DFT results

formula  space group  method  G_Hill [GPa]  isotropic Young's modulus in the Voigt–Reuss–Hill (VRH) scheme [GPa]  second-order elastic constant C11 [GPa]  second-order elastic constant C12 [GPa]  second-order elastic constant C13 [GPa]  second-order elastic constant C33 [GPa]
Cu3Zr4  I4/mmm, no. 139  EAM (force field)  38.61  103.7  124.7  93.39  100.9  165.8
Al4AsBi5Ga2  P3m1, no. 156  GAM  19.86  49.87  62.43  22.51  17.04  68.34